Simulation summary

At the DFT-PBEsol level, InAl3O6 in Pm shows a density of 3.338 g/cm³, a mean distance to the nearest neighbour of 1.759 Å, a lattice constant a of 4.670 Å, a lattice constant b of 3.103 Å, a lattice constant c of 10.02 Å and a β of the conventional cell of 91.12 °.
At the DFT-PBEsol level, Li2TaNbO6 in C2/m shows a density of 5.347 g/cm³, a mean distance to the nearest neighbour of 1.976 Å, a lattice constant a of 5.040 Å, a lattice constant b of 9.597 Å, a lattice constant c of 10.09 Å and a β of the conventional cell of 102.4 °.
At the DFT-PBE level, AuAgSn2 in P-6m2 shows a density of 9.427 g/cm³, a mean distance to the nearest neighbour of 2.861 Å, a lattice constant a of 4.411 Å, a lattice constant c of 11.34 Å and a mean distance from the Ag site to its 8 nearest neighbours of 2.900 Å.
According to DFT-PBEsol, ScPb2SbO6 in P4/mmm (P4/mmm order with 33% unlike pairs) has a density of 8.459 g/cm³ and a mean distance to the nearest neighbour of 2.137 Å.
At the DFT-PBEsol level, In2AlSb2As in Imm2 shows a density of 5.242 g/cm³, a mean distance to the nearest neighbour of 2.615 Å, a lattice constant a of 4.404 Å, a lattice constant b of 13.29 Å, a lattice constant c of 6.225 Å and a mean distance from the Sb site to its 4 nearest neighbours of 2.765 Å.
At the DFT-r2SCAN level, Ru3Cu in Pmm2 shows a density of 11.54 g/cm³, a mean distance to the nearest neighbour of 2.586 Å, a lattice constant a of 2.703 Å, a lattice constant b of 4.222 Å, a lattice constant c of 4.625 Å and a mean distance from the Cu site to its 12 nearest neighbours of 2.647 Å.
According to DFT (LDA), GaInSb2 in P3m1 has a density of 5.787 g/cm³, a mean distance to the nearest neighbour of 2.673 Å, a lattice constant a of 4.410 Å, a lattice constant c of 7.293 Å and a mean distance from the In site to its 4 nearest neighbours of 2.762 Å.
According to DFT (LDA), AgPtAu2 in P-6m2 has a density of 18.10 g/cm³, a mean distance to the nearest neighbour of 2.799 Å, a lattice constant a of 2.799 Å, a lattice constant c of 9.421 Å and a mean distance from the Ag site to its 12 nearest neighbours of 2.826 Å.